DFT results

| crystal | system | theory | remark | result |
|---|---|---|---|---|
| (0001)-oriented β-Si₃N₄ with surface concentrations of 6.0 × 10¹⁴ NH₂/cm² and 6.0 × 10¹⁴ NH/cm² | surface N atom (bonded to H and Si, and to Ti of the adsorbate; accepting an H bond from N, donating an H bond to N; level with the adsorbate-free surface's top heavy atom) beside the adsorbed product of the step N-Ti(NMe2)3* + NH3 → N-Ti(NH2)(NMe2)2* + HNMe2 (earlier: Ti(NMe2)4 binds at N-H and loses NMe2 as HNMe2), coverage 0.67 per nm² | r2SCAN+rVV10 | the product may have lower forms | N-H bond distance 1.02 Å; N-Si bond distance 1.72 Å; substrate–adsorbate bond distance d(N–Ti) 1.93 Å; H···A distance as acceptor A in N–H···A 2.35 Å; H···A contact length of the donated hydrogen bond (A = N) 2.04 Å |
| Mo(HBr)(NH2) adsorbed on Mo/N-terminated β-Mo2N(001) | - | r2SCAN+rVV10//rev-vdW-DF2 | the same calculation in rev-vdW-DF2 missed its lab check | reaction energy to form it from solid molybdenum and gaseous HBr, NH₃ and H₂ -0.15 eV |
| gaseous Zn(NHMe) | name: (methylamido)zinc | ωB97X-D3(BJ) | - | ZPE 1.436 eV; min. harmonic vib. freq. 122 cm-1; highest harmonic vibrational frequency 3575 cm-1 |
| Si dangling bond with two Si and one O back bonds near the interface of Si(001) with a ZrO₂/SiO₂ stack | 0.5 Å into the Si from interface 4, the lower (001) face of Si against SiO2 | TASK | one site in one model; shallow levels aren't counted | preferred charge state for a Fermi level at the Si valence-band edge 0.00 e; stable defect charge at the n-type limit of the Si gap (E_F = E_CBM) -1 e |
| freestanding (1̄01)-oriented monoclinic ZrO₂ (P21/c) thin film with a thickness of 8 cation layers | at -3% biaxial strain, bare | HSE06 on r2SCAN+rVV10 geometries | not checked against measurements | surface energy σ (mean of both faces, relative to the equally strained crystal) 1.3 J/m²; total energy minus that of the strain-free bulk P21/c structure 385.4 meV per cation; excess energy of the equally strained parent bulk over the zero-strain bulk monoclinic polymorph (P21/c) 50.1 meV per cation; size of the vacuum-level shift from one face to the other 0.00 eV |
| a-HfO₂/a-In₃GaZn₂O₈ interface with a nearby oxygen vacancy | 0.5 Å into the amorphous In3GaZn2O8 from interface 1, total charge +1, reaction: H in the O vacancy → the vacancy + H on a nearby anion | DFT (r2SCAN) | one path at one site in one model; the products have a lower arrangement; not checked against measurements | E_TS − E_FS 1.26 eV; reaction energy 0.14 eV |
| wet chemical oxidation of the Ge-Si bond in SiGe (cluster model Ge(SiH₃)₃-SiH₃) by HO₂⁻ in water | 3 further explicit waters, etchant at 1 mol/L, multistep oxidation | ωB97M-V/C-PCM//B3LYP-D4 | this method missed its lab check; the vibrations don't confirm a saddle; a lower path may exist; ωB97M-V's barriers for Ge and SiGe are far above those from measured etch rates | maximum Gibbs energy rise from the reactants or any minimum to a later transition state at 25 °C 37.9 kJ/mol; log10 of the Eyring rate constant per bond (s⁻¹) at 25 °C and 1 M etchant 6.2 |
| substitutional Si_(1−x)Ga_x (Fd-3m, x = 3.12%, [Ga] = 1.5×10²¹ cm⁻³) | periodic array of neutral dopants, at the undoped r2SCAN lattice, no spin-orbit coupling | LAK on r2SCAN geometries | not checked against measurements | Fermi velocity relative to that of the undoped band, corrected for supercell zone folding 1.01; unfolded-band spectral weight at k_F 78 %; contribution of gallium orbitals to the band on the Fermi surface (FS) 11 %; band weight on replaced host atom (undoped, at FS) 3.1 % |